Computed values

According to r2SCAN+rVV10, the (001) surface plane of tetragonal PtSe in P42/m, #84 (remark: may be polar) has a surface energy of 1.32 J/m².
At the DFT (PBEsol) level, the (11-23) surface plane of rhombohedral Co3SiY2 in R-3m, #166 (spin polarisation off) shows a surface energy of 1.68 J/m².
According to r2SCAN meta-GGA, the (11-20) surface plane of hexagonal HgMgNd in P-62m, #189 has a surface energy of 0.99 J/m².
According to r2SCAN+rVV10, the (061) surface plane of orthorhombic Ba2InTe5Y in Cmc21, #36 (remark: may be polar) has a surface energy of 0.54 J/m².
According to r2SCAN meta-GGA, the (102) surface of Cr2MnFeAl2 in P4mm has a surface energy of 1.96 J/m².
At the r2SCAN meta-GGA level, the (110) surface of Rh4Pt5 in I4/mmm shows a surface energy of 2.19 J/m².
At the r2SCAN+rVV10 level, the (0001) surface plane of rhombohedral CuSbSiTe in R3m, #160 shows a surface energy of 0.46 J/m².
According to r2SCAN meta-GGA, the (001) surface plane of monoclinic mercuric peroxide (HgO2) in C2/m, #12 has a surface energy of 0.41 J/m².
According to r2SCAN+rVV10, the (20-3) surface of BaTl8 in I4/mmm has a surface energy of 0.47 J/m².
At the r2SCAN meta-GGA level, the (130) surface plane of orthorhombic NTi3Zn in Cmcm, #63 shows a surface energy of 2.05 J/m².
According to r2SCAN meta-GGA, the (110) surface plane of CsCl-type CdGd in Pm-3m, #221 has a surface energy of 0.96 J/m².
According to r2SCAN+rVV10, the (01-18) surface plane of rhombohedral BiErTe3 in R3m, #160 has a surface energy of 0.49 J/m².